DFT results

DFT-r2SCAN gives Ga8Cu3La3 [No. 71] an unscreened Drude ħω_p of 2.60 eV, a lowest bare plasma energy over all polarisations of 2.24 eV, a lowest plasmon energy of 13.68 eV, a negative of the ratio of the real to the imaginary part of the permittivity at 633 nm of 0.04, a solar absorptance αs (opaque) of 39 % and a daylight transmission at 10 nm thickness of 15 %.
DFT-r2SCAN gives Ru5Sc2SiB2 [No. 127] an unscreened Drude ħω_p of 3.80 eV, a lowest bare plasma energy over all polarisations of 2.75 eV, a lowest plasmon energy of 22.26 eV, a solar absorptance αs (opaque) of 46 %, a daylight transmission at 10 nm thickness of 35 % and a width of the energy range where the principal components of Re ε differ in sign of 0.00 eV.